With vdW-DF2, we obtain for AlMeCl2 adsorbed on bare RuAl(110) (associative (non-dissociative) adsorption at 1.00 nm⁻²) (remark: the same calculation in r2SCAN+rVV10 missed its lab check; counts from the monomer, though the vapour can be largely dimers; at best metastable, as a reacted form is lower in r2SCAN+rVV10) a binding energy to the surface (negative if bound) of -1.31 eV.
Calculations on CH3C(CH3)NH adsorbed on Co/Si-terminated CoSi(100) with r2SCAN+rVV10//rev-vdW-DF2 (remark: the same calculation in rev-vdW-DF2 missed its lab check; the slab's lower magnetic state isn't used) yield a ΔE_ads (negative for stable adsorption) of -1.96 eV and a formation energy referenced to gas-phase CH₄, NH₃ and H₂ of 1.56 eV.
With RPBE-D3//r2SCAN+rVV10, we obtain for EtOH adsorbed on bare GaN(10-10) (associative (non-dissociative) adsorption at 1.01 nm⁻²) (remark: not checked against measurements; at best metastable, as a reacted form is lower in r2SCAN+rVV10) a binding energy to the surface (negative if bound) of -1.48 eV.
Calculations on GaEt3 adsorbed on Si(100)-(2×1), with one OH and one H on each dimer, and every OH on the same side of the row (associative (non-dissociative) adsorption at 0.85 nm⁻²) with HSE06-D3//r2SCAN+rVV10 (remark: not checked against measurements) yield a binding energy to the surface (negative if bound) of -1.04 eV.